First-principles data

r2SCAN+D3(BJ)-ATM predicts that orthorhombic CdHg2Se2Te(110) [Cmc21, orthorhombic] (13.2 Å thick layer) (remark: doubtful: it includes the strain energy of another functional's geometry) has a surface formation energy of 0.3 J m⁻². HSE12s predicts that tetragonal MoRuAl [I4mm, tetragonal] has an electronic density of states near the Fermi level (within about 0.2 eV) of 0.413 states/eV per atom and a ⟨v_F⟩ of 5.330 10⁵ m/s. SOGGA gives hexagonal LiYbPb(11-20) [P-6m2, hexagonal] (4.8 Å thick layer) an electronic density of states near the Fermi level (within about 0.2 eV) of 0.688 states/eV per atom. r²SCAN predicts that monoclinic In8Sn3(110) [C2/m, monoclinic] (13.0 Å thick layer) has a nearest-neighbor distance averaged over all atoms of 3.155 Å, a film thickness measured between the outermost atomic centers of 12.04 Å and a shortest interatomic distance of 3.108 Å. MACE-MPA-0 (machine-learned potential) predicts that a neutral Ni monovacancy (site 2 of 2) in hexagonal PtNi6Sn [P-6m2, hexagonal] (24-atom supercell, referenced to the pure elements) has a ΔE_f of 0.9 eV. r2SCAN+SOC gives ScIn2Al2N5 [Cm] a volume per atom of 13 Å³ per atom. HSE predicts that a Si substitutional on Ge (4-fold site) in tetragonal BaIrGe3 [I4mm, tetragonal] (substituted fraction x = 1/15) has an electronic density of states near the Fermi level (within about 0.4 eV) of 0.318 states/eV per atom. GGA-PBEsol gives cubic LaAgZn2(110) [Fm-3m, cubic] (9.7 Å thick layer) a vacuum work function of 3.5 eV. HSE predicts that a neutral Ge antisite on the Si site (site 1 of 4) in monoclinic Ge2Si [Cm, monoclinic] (72-atom supercell) has a computed largest energy gap near the Fermi level of 0.797 eV and a computed energy of the lowest unoccupied state relative to the highest occupied state of 0.797 eV. HSEsol gives rock-salt SrPo(001) (10.1 Å thick layer) a computed E_gap of 2.4 eV. r²SCAN predicts that orthorhombic AgAsS [Pnma, orthorhombic] has a lattice parameter a of 12.03 Å, a unit cell dimension b of 3.873 Å, a lattice parameter c of 6.040 Å, a crystal density of 5.073 g/cm3, a nearest-neighbor distance averaged over all atoms of 2.326 Å and a shortest interatomic distance of 2.222 Å. LDA predicts that a sheet of MoTe2 [P-6m2] (2 layers) (remark: doubtful) has an orientationally averaged effective hole mass (harmonic average) of 6.061 m_0. HISS gives trigonal SrFeO6I(11-20) [P312, trigonal] (10.4 Å thick layer) (remark: not the ground state) a computed E_gap of 2.8 eV. GGA-PBEsol gives triclinic CuAgAs2O4 [P1, triclinic] a mean electronic dielectric constant ε_∞ of 4.937 and a n_avg (long-wavelength limit, mean over directions) of 2.222. HSE gives orthorhombic Pt2Cu(010) [Cmcm, orthorhombic] (11.5 Å thick layer) an electronic density of states near the Fermi level (within about 0.2 eV) of 0.644 states/eV per atom. r²SCAN gives BaTiS4 [C2/c] a ΔH_f of -1.6 eV/atom.